gas-phase reaction of copper N,N'-dimethylacetamidinate, Cu(Me-amd), with atomic hydrogen to form Cu(CH₃NC(CH₂)NCH₃) and H₂, Me-amd: N,N'-dimethylacetamidinate
functional: ωB97M-V//ωB97X-D3(BJ)
ratio of the Eckart tunneling-corrected to the uncorrected rate constant for the highest TS at 100 °C: 4.6
ratio of the Eckart tunneling-corrected to the uncorrected rate constant for the highest TS at 200 °C: 2.5
ratio of the Eckart tunneling-corrected to the uncorrected rate constant for the highest TS at 300 °C: 1.9
ratio of the Eckart tunneling-corrected to the uncorrected rate constant for the highest TS at 400 °C: 1.6

the gas-phase protolysis Co(EtCp)2 + CH3OH → Co(CH3O)(EtCp) + EtCpH, EtCpH: 1-ethylcyclopentadiene
functional: ωB97M-V//ωB97X-D3(BJ)
Eckart transmission coefficient κ of the highest transition state at 100 °C on the quartet path: 1
Eckart transmission coefficient κ of the highest transition state at 200 °C on the quartet path: 1
Eckart transmission coefficient κ of the highest transition state at 300 °C on the quartet path: 1
Eckart transmission coefficient κ of the highest transition state at 400 °C on the quartet path: 1

the gas-phase silylation MoBr4 + SiH2Cl2 → Mo(SiHCl2)Br3 + HBr
functional: ωB97M-V//ωB97X-D3(BJ) (ωB97X-V for some structures)
ratio of the Eckart tunneling-corrected to the uncorrected rate constant for the highest TS at 100 °C: 1.3
ratio of the Eckart tunneling-corrected to the uncorrected rate constant for the highest TS at 200 °C: 1.2
ratio of the Eckart tunneling-corrected to the uncorrected rate constant for the highest TS at 300 °C: 1.1
ratio of the Eckart tunneling-corrected to the uncorrected rate constant for the highest TS at 400 °C: 1.1

gas-phase ligand exchange NbCp(CO)4 + AlCl3 → NbCl(CO)4 + AlCpCl2
functional: ωB97M-V//ωB97X-D3(BJ)
ratio of the Eckart tunneling-corrected to the uncorrected rate constant for the highest TS at 100 °C: 1
ratio of the Eckart tunneling-corrected to the uncorrected rate constant for the highest TS at 200 °C: 1
ratio of the Eckart tunneling-corrected to the uncorrected rate constant for the highest TS at 300 °C: 1
ratio of the Eckart tunneling-corrected to the uncorrected rate constant for the highest TS at 400 °C: 1

gas-phase ligand exchange Ti(CH3)2Cp2 + Zn(C2H5)2 → Ti(C2H5)(CH3)Cp2 + Zn(C2H5)(CH3)
functional: ωB97M-V//ωB97X-D3(BJ)
ratio of the Eckart tunneling-corrected to the uncorrected rate constant for the highest TS at 100 °C: 1
ratio of the Eckart tunneling-corrected to the uncorrected rate constant for the highest TS at 200 °C: 1
ratio of the Eckart tunneling-corrected to the uncorrected rate constant for the highest TS at 300 °C: 1
ratio of the Eckart tunneling-corrected to the uncorrected rate constant for the highest TS at 400 °C: 1

exchange reaction GeCl₄(g) + BBr₃(g) → GeBrCl₃(g) + BBr₂Cl(g)
functional: ωB97M-V//ωB97X-D3(BJ)
ratio of the Eckart tunneling-corrected to the uncorrected rate constant for the highest TS at 100 °C: 1
ratio of the Eckart tunneling-corrected to the uncorrected rate constant for the highest TS at 200 °C: 1
ratio of the Eckart tunneling-corrected to the uncorrected rate constant for the highest TS at 300 °C: 1
ratio of the Eckart tunneling-corrected to the uncorrected rate constant for the highest TS at 400 °C: 1

gas-phase ligand transfer Ta(N(CH₃)₂)5 + SiH₂Cl₂ -> Ta(N(CH₃)₂)4Cl + SiH₂ClN(CH₃)₂
functional: ωB97M-V//ωB97X-D3(BJ)
ratio of the Eckart tunneling-corrected to the uncorrected rate constant for the highest TS at 100 °C: 1
ratio of the Eckart tunneling-corrected to the uncorrected rate constant for the highest TS at 200 °C: 1
ratio of the Eckart tunneling-corrected to the uncorrected rate constant for the highest TS at 300 °C: 1
ratio of the Eckart tunneling-corrected to the uncorrected rate constant for the highest TS at 400 °C: 1

reaction of SiCl(CH₃)₃ with CH₃CH₂OH to form SiCl(CH₃)₂(OCH₂CH₃) and CH₄ in the gas phase
functional: ωB97M-V//ωB97X-D3(BJ)
ratio of the Eckart tunneling-corrected to the uncorrected rate constant for the highest TS at 100 °C: 2.4
ratio of the Eckart tunneling-corrected to the uncorrected rate constant for the highest TS at 200 °C: 1.7
ratio of the Eckart tunneling-corrected to the uncorrected rate constant for the highest TS at 300 °C: 1.4
ratio of the Eckart tunneling-corrected to the uncorrected rate constant for the highest TS at 400 °C: 1.3

reaction of Si(CH₃)₂(NH₂)₂ with NH₃ to form Si(CH₃)(NH₂)₃ and CH₄ in the gas phase
functional: ωB97M-V//ωB97X-D3(BJ)
ratio of the Eckart tunneling-corrected to the uncorrected rate constant for the highest TS at 100 °C: 2.5
ratio of the Eckart tunneling-corrected to the uncorrected rate constant for the highest TS at 200 °C: 1.7
ratio of the Eckart tunneling-corrected to the uncorrected rate constant for the highest TS at 300 °C: 1.4
ratio of the Eckart tunneling-corrected to the uncorrected rate constant for the highest TS at 400 °C: 1.3

gas-phase abstraction Rh(EtCp)(chd) + H → Rh(cyclo[CH2CHCHCHCHCH])(EtCp) + H2, chd: 1,3-cyclohexadiene
functional: ωB97M-V//ωB97X-D3(BJ)
ratio of the Eckart tunneling-corrected to the uncorrected rate constant for the highest TS at 100 °C: 2.4
ratio of the Eckart tunneling-corrected to the uncorrected rate constant for the highest TS at 200 °C: 1.7
ratio of the Eckart tunneling-corrected to the uncorrected rate constant for the highest TS at 300 °C: 1.5
ratio of the Eckart tunneling-corrected to the uncorrected rate constant for the highest TS at 400 °C: 1.3

reaction of Pt(CH₃)₂(CO)₂ with HCOOH to form Pt(HCOO)(CH₃)(CO)₂ and CH₄ in the gas phase
functional: ωB97M-V//ωB97X-D3(BJ)
ratio of the Eckart tunneling-corrected to the uncorrected rate constant for the highest TS at 100 °C: 1.4
ratio of the Eckart tunneling-corrected to the uncorrected rate constant for the highest TS at 200 °C: 1.2
ratio of the Eckart tunneling-corrected to the uncorrected rate constant for the highest TS at 300 °C: 1.1
ratio of the Eckart tunneling-corrected to the uncorrected rate constant for the highest TS at 400 °C: 1.1

SiH₂Cl₂ + GeH₃ → SiH₂Cl + GeH₃Cl (abstraction, gas phase)
functional: ωB97M-V//ωB97X-D3(BJ)
ratio of the Eckart tunneling-corrected to the uncorrected rate constant for the highest TS at 100 °C: 1
ratio of the Eckart tunneling-corrected to the uncorrected rate constant for the highest TS at 200 °C: 1
ratio of the Eckart tunneling-corrected to the uncorrected rate constant for the highest TS at 300 °C: 1
ratio of the Eckart tunneling-corrected to the uncorrected rate constant for the highest TS at 400 °C: 1

reaction of WCl₄F₂ with HF to form WCl₃F₃ and HCl in the gas phase
functional: ωB97M-V//ωB97X-D3(BJ)
ratio of the Eckart tunneling-corrected to the uncorrected rate constant for the highest TS at 100 °C: 1.2
ratio of the Eckart tunneling-corrected to the uncorrected rate constant for the highest TS at 200 °C: 1.1
ratio of the Eckart tunneling-corrected to the uncorrected rate constant for the highest TS at 300 °C: 1.1
ratio of the Eckart tunneling-corrected to the uncorrected rate constant for the highest TS at 400 °C: 1

the gas-phase oxygen transfer NbCp(CO)3 + N2O → NbOCp(CO)3 + N2
functional: ωB97M-V//ωB97X-D3(BJ)
ratio of the Eckart tunneling-corrected to the uncorrected rate constant for the highest TS at 100 °C: 1
ratio of the Eckart tunneling-corrected to the uncorrected rate constant for the highest TS at 200 °C: 1
ratio of the Eckart tunneling-corrected to the uncorrected rate constant for the highest TS at 300 °C: 1
ratio of the Eckart tunneling-corrected to the uncorrected rate constant for the highest TS at 400 °C: 1

reaction of MoOCl₃I with HI to form MoOCl₂I₂ and HCl in the gas phase
functional: ωB97M-V//ωB97X-D3(BJ)
ratio of the Eckart tunneling-corrected to the uncorrected rate constant for the highest TS at 100 °C: 1.1
ratio of the Eckart tunneling-corrected to the uncorrected rate constant for the highest TS at 200 °C: 1.1
ratio of the Eckart tunneling-corrected to the uncorrected rate constant for the highest TS at 300 °C: 1
ratio of the Eckart tunneling-corrected to the uncorrected rate constant for the highest TS at 400 °C: 1

the gas-phase insertion Ti(CH3)Cl3 + SiCl2 → Ti(SiCl2CH3)Cl3
functional: ωB97M-V//ωB97X-D3(BJ)
ratio of the Eckart tunneling-corrected to the uncorrected rate constant for the highest TS at 100 °C: 1
ratio of the Eckart tunneling-corrected to the uncorrected rate constant for the highest TS at 200 °C: 1
ratio of the Eckart tunneling-corrected to the uncorrected rate constant for the highest TS at 300 °C: 1
ratio of the Eckart tunneling-corrected to the uncorrected rate constant for the highest TS at 400 °C: 1

reaction of WO(CH₃O)₃Cl with CH₃OH to form WO(CH₃O)₄ and HCl in the gas phase
functional: ωB97M-V//ωB97X-D3(BJ)
ratio of the Eckart tunneling-corrected to the uncorrected rate constant for the highest TS at 100 °C: 1
ratio of the Eckart tunneling-corrected to the uncorrected rate constant for the highest TS at 200 °C: 1
ratio of the Eckart tunneling-corrected to the uncorrected rate constant for the highest TS at 300 °C: 1
ratio of the Eckart tunneling-corrected to the uncorrected rate constant for the highest TS at 400 °C: 1

the gas-phase abstraction In(CH3)3 + F → In(CH2)(CH3)2 + HF
functional: ωB97M-V//ωB97X-D3(BJ)
ratio of the Eckart tunneling-corrected to the uncorrected rate constant for the highest TS at 100 °C: 1
ratio of the Eckart tunneling-corrected to the uncorrected rate constant for the highest TS at 200 °C: 1
ratio of the Eckart tunneling-corrected to the uncorrected rate constant for the highest TS at 300 °C: 1
ratio of the Eckart tunneling-corrected to the uncorrected rate constant for the highest TS at 400 °C: 1

the gas-phase oxidative addition Pt(CH2CHCH2)2 + HCl → PtH(CH2CHCH2)2Cl
functional: ωB97M-V//ωB97X-D3(BJ)
ratio of the Eckart tunneling-corrected to the uncorrected rate constant for the highest TS at 100 °C: 1.4
ratio of the Eckart tunneling-corrected to the uncorrected rate constant for the highest TS at 200 °C: 1.2
ratio of the Eckart tunneling-corrected to the uncorrected rate constant for the highest TS at 300 °C: 1.1
ratio of the Eckart tunneling-corrected to the uncorrected rate constant for the highest TS at 400 °C: 1.1

gas-phase protolysis Si(CH3)4 + CH3C(O)OH → Si(CH3)3(OC(CH3)(O)) + CH4
functional: ωB97M-V//ωB97X-D3(BJ)
ratio of the Eckart tunneling-corrected to the uncorrected rate constant for the highest TS at 100 °C: 2.7
ratio of the Eckart tunneling-corrected to the uncorrected rate constant for the highest TS at 200 °C: 1.8
ratio of the Eckart tunneling-corrected to the uncorrected rate constant for the highest TS at 300 °C: 1.5
ratio of the Eckart tunneling-corrected to the uncorrected rate constant for the highest TS at 400 °C: 1.3

reaction of SiBr₂I₂ with HI to form SiBrI₃ and HBr in the gas phase
functional: ωB97M-V//ωB97X-D3(BJ)
ratio of the Eckart tunneling-corrected to the uncorrected rate constant for the highest TS at 100 °C: 1.1
ratio of the Eckart tunneling-corrected to the uncorrected rate constant for the highest TS at 200 °C: 1.1
ratio of the Eckart tunneling-corrected to the uncorrected rate constant for the highest TS at 300 °C: 1
ratio of the Eckart tunneling-corrected to the uncorrected rate constant for the highest TS at 400 °C: 1

the gas-phase protolysis IrCl3 + (CH3)3CNH2 → Ir((CH3)3CNH)Cl2 + HCl
functional: ωB97M-V//ωB97X-D3(BJ)
κ(Eckart, 100 °C) at the highest triplet-path TS: 1
κ(Eckart, 200 °C) at the highest triplet-path TS: 1
κ(Eckart, 300 °C) at the highest triplet-path TS: 1
κ(Eckart, 400 °C) at the highest triplet-path TS: 1

the gas-phase ligand exchange AlF3 + SiCl(CH3)3 → AlClF2 + SiF(CH3)3
functional: ωB97M-V//ωB97X-D3(BJ)
ratio of the Eckart tunneling-corrected to the uncorrected rate constant for the highest TS at 100 °C: 1
ratio of the Eckart tunneling-corrected to the uncorrected rate constant for the highest TS at 200 °C: 1
ratio of the Eckart tunneling-corrected to the uncorrected rate constant for the highest TS at 300 °C: 1
ratio of the Eckart tunneling-corrected to the uncorrected rate constant for the highest TS at 400 °C: 1

exchange reaction TaHF₄(g) + SiH₄(g) → TaH₂F₃(g) + SiH₃F(g)
functional: ωB97M-V//ωB97X-D3(BJ)
ratio of the Eckart tunneling-corrected to the uncorrected rate constant for the highest TS at 100 °C: 1.1
ratio of the Eckart tunneling-corrected to the uncorrected rate constant for the highest TS at 200 °C: 1
ratio of the Eckart tunneling-corrected to the uncorrected rate constant for the highest TS at 300 °C: 1
ratio of the Eckart tunneling-corrected to the uncorrected rate constant for the highest TS at 400 °C: 1

exchange reaction Ti(CH₃)Cl₃(g) + BCl₃(g) → TiCl₄(g) + BCl₂CH₃(g)
functional: ωB97M-V//ωB97X-D3(BJ)
ratio of the Eckart tunneling-corrected to the uncorrected rate constant for the highest TS at 100 °C: 1
ratio of the Eckart tunneling-corrected to the uncorrected rate constant for the highest TS at 200 °C: 1
ratio of the Eckart tunneling-corrected to the uncorrected rate constant for the highest TS at 300 °C: 1
ratio of the Eckart tunneling-corrected to the uncorrected rate constant for the highest TS at 400 °C: 1

the gas-phase protolysis HfCl3F + HCl → HfCl4 + HF
functional: ωB97M-V//ωB97X-D3(BJ)
ratio of the Eckart tunneling-corrected to the uncorrected rate constant for the highest TS at 100 °C: 1.1
ratio of the Eckart tunneling-corrected to the uncorrected rate constant for the highest TS at 200 °C: 1
ratio of the Eckart tunneling-corrected to the uncorrected rate constant for the highest TS at 300 °C: 1
ratio of the Eckart tunneling-corrected to the uncorrected rate constant for the highest TS at 400 °C: 1

reaction of WCl₆ with CH₃SH to form W(CH₃S)Cl₅ and HCl in the gas phase
functional: ωB97M-V//ωB97X-D3(BJ) (ωB97X-V for some structures)
ratio of the Eckart tunneling-corrected to the uncorrected rate constant for the highest TS at 100 °C: 1.2
ratio of the Eckart tunneling-corrected to the uncorrected rate constant for the highest TS at 200 °C: 1.1
ratio of the Eckart tunneling-corrected to the uncorrected rate constant for the highest TS at 300 °C: 1.1
ratio of the Eckart tunneling-corrected to the uncorrected rate constant for the highest TS at 400 °C: 1.1